DFT results

crystal, symmetry, case, theory, result
CoIn2Sc3, "P4/mmm, no. 123", "(110) biaxial strain, ε_∥ = +2.4%, ε_⊥ = 0", r²SCAN, "near-Fermi-level density of states (DOS, window half-width ≈ 0.2 eV) 0.357 states/eV per atom; spin polarisation in the vicinity of the Fermi level 7.33 %; largest atomic spin magnetic moment 1.623 μB; average in-plane normal stress (+ tensile, − compressive) 4.123 GPa"
Pt2Ti, "Immm, no. 71", -, GGA-PBEsol, calculated electronic band gap 0.00 eV